Simulation summary

## CdO (F-43m), -0.75% biaxial strain in the (001) plane
LAK results
strain energy: 0.423 meV atom⁻¹
⟨σ∥⟩ (tension positive): -0.484 GPa

## Ba2ZrTiO6 (P4/mmm), +2.4% biaxial strain in the (001) plane, other dimensions held
MACE-MPA-0 (machine-learned potential) results
strain energy: 17.74 meV atom⁻¹
⟨σ∥⟩ (tension positive): 7.817 GPa

## Al2NP (R3m), +0.8% uniaxial strain along [1-100]
r2SCAN+D3(BJ)-ATM results
strain energy: 0.503 meV atom⁻¹
σ_uniaxial (tensile > 0): 1.390 GPa

## rhombohedral ordered CoGe0.25Si0.75 (R3, No. 146), uniaxial [1-100] strain of -1%
GFN1-xTB (tight binding) results
strain energy: 0.713 meV atom⁻¹
σ_uniaxial (tensile > 0): -1.987 GPa